First-principles data

* Pb4CdMgS2Se4 [#8]: GGA-PBEsol (remark: doubtful) orientationally averaged electronic relative permittivity εr,∞ 14.43, long-wavelength refractive index n∞ averaged over polarisation directions 3.799
* K2Au2SeS3 [Amm2]: GGA-PBEsol orientationally averaged electronic relative permittivity εr,∞ 7.026, long-wavelength refractive index n∞ averaged over polarisation directions 2.651
* Ba2CaSnS4 [P2/m]: GGA-PBEsol orientationally averaged electronic relative permittivity εr,∞ 6.760, long-wavelength refractive index n∞ averaged over polarisation directions 2.600
* K2Ca2SbBi [#99]: AK13 orientationally averaged electronic relative permittivity εr,∞ 4.974, long-wavelength refractive index n∞ averaged over polarisation directions 2.230
* Ca3PbO5 [P-43m]: GGA-PBEsol (remark: doubtful) orientationally averaged electronic relative permittivity εr,∞ 6.706, long-wavelength refractive index n∞ averaged over polarisation directions 2.590
* AgK2SbO4 [#82], +1% biaxial strain parallel to (001): r²SCAN (remark: doubtful) orientationally averaged electronic relative permittivity εr,∞ 3.301, long-wavelength refractive index n∞ averaged over polarisation directions 1.817
* GeSe2 [#43]: r²SCAN orientationally averaged electronic relative permittivity εr,∞ 6.520, long-wavelength refractive index n∞ averaged over polarisation directions 2.553; vs measured: GeSe2 (phase not stated): refractive index 3.32 (at 589 nm, greatest principal value)
* SrLiSb [#187]: GGA-PBEsol (remark: doubtful) orientationally averaged electronic relative permittivity εr,∞ 10.35, long-wavelength refractive index n∞ averaged over polarisation directions 3.217
* Zr3Mg2O8 [#12]: r2SCAN+D3(BJ)-ATM orientationally averaged electronic relative permittivity εr,∞ 3.766, long-wavelength refractive index n∞ averaged over polarisation directions 1.941
* ZnHgMg2S4 [#160]: GGA-PBEsol (remark: doubtful) orientationally averaged electronic relative permittivity εr,∞ 5.805, lattice thermal conductivity (κxx + κyy + κzz)/3 at 300 K 3.649 W m⁻¹ K⁻¹, phonon thermal conductivity perpendicular to the c-axis at 300 K 4.965 W m⁻¹ K⁻¹, Tr(κL)/3 at 300 K with zero isotopic mass variance 3.745 W m⁻¹ K⁻¹, long-wavelength refractive index n∞ averaged over polarisation directions 2.409
* Ra4SbP3H4 [#160]: r²SCAN (remark: doubtful) orientationally averaged electronic relative permittivity εr,∞ 5.911, long-wavelength refractive index n∞ averaged over polarisation directions 2.431
* Tl2MgCaBrCl5 [#1]: GGA-PBEsol (remark: doubtful: the cells may differ in a second way, such as a distortion that only some of them made, so their differences needn't come from the stated change) orientationally averaged electronic relative permittivity εr,∞ 3.815
* Rb2NaInI4 [P2/m]: r2SCAN+D3(BJ)-ATM orientationally averaged electronic relative permittivity εr,∞ 3.401, long-wavelength refractive index n∞ averaged over polarisation directions 1.844
* Ag2Y2TeSe3 [#8]: GGA-PBEsol (remark: doubtful) orientationally averaged electronic relative permittivity εr,∞ 10.45, long-wavelength refractive index n∞ averaged over polarisation directions 3.232
* AgLi2NaI4 [#121]: AK13 orientationally averaged electronic relative permittivity εr,∞ 2.796, long-wavelength refractive index n∞ averaged over polarisation directions 1.672, signed birefringence (nε − nω) 0.026
* KCsH2S2 [#6]: r²SCAN orientationally averaged electronic relative permittivity εr,∞ 2.689, long-wavelength refractive index n∞ averaged over polarisation directions 1.640
* Li3PTe4 [#215]: GGA-PBEsol (remark: doubtful) orientationally averaged electronic relative permittivity εr,∞ 3.786, long-wavelength refractive index n∞ averaged over polarisation directions 1.946
* TlPbKBr6 [#149]: r²SCAN orientationally averaged electronic relative permittivity εr,∞ 3.562, long-wavelength refractive index n∞ averaged over polarisation directions 1.887
* TiMgO3 [#62], with the lattice vectors of MgSiO3: SOGGA orientationally averaged electronic relative permittivity εr,∞ 6.071, long-wavelength refractive index n∞ averaged over polarisation directions 2.464; vs measured: unstrained TiMgO3 (geikielite (hexagonal), R-3): refractive index 2.19 (mean index)
* CsRbAl2S4 [C2]: r²SCAN orientationally averaged electronic relative permittivity εr,∞ 3.235, long-wavelength refractive index n∞ averaged over polarisation directions 1.799
* K2Fr4IBr5 [#8]: r²SCAN orientationally averaged electronic relative permittivity εr,∞ 2.570, long-wavelength refractive index n∞ averaged over polarisation directions 1.603
* Bi2Ba5OSe [#123]: AK13 orientationally averaged electronic relative permittivity εr,∞ 7.052, long-wavelength refractive index n∞ averaged over polarisation directions 2.656
* ZnLiPO4 [#82], uniaxial [100] strain of +1%, laterally clamped: r2SCAN+D3(BJ)-ATM orientationally averaged electronic relative permittivity εr,∞ 2.587, long-wavelength refractive index n∞ averaged over polarisation directions 1.609
* Nb2LuLaO8 [#8]: GGA-PBEsol orientationally averaged electronic relative permittivity εr,∞ 5.340, long-wavelength refractive index n∞ averaged over polarisation directions 2.311